DFT results

Calculations on Ta_W in 2H-WS2 [P6_3/mmc, no. 194] (2H stacking, cell parameters taken from experiment, defect charge -1) with r²SCAN (remark: such values missed their lab check, which had only other elements) yield an initial-state S 2p binding-energy shift from the perfect crystal (mean over 6 atoms 2.4 Å from the defect's centre) of -0.76 eV, an initial-state W 4f binding-energy shift from the perfect crystal (mean over 6 atoms 3.2 Å from the defect's centre) of -0.53 eV and an initial-state S 2p binding-energy shift from the perfect crystal (mean over 3 atoms 4.0 Å from the defect's centre) of -0.42 eV.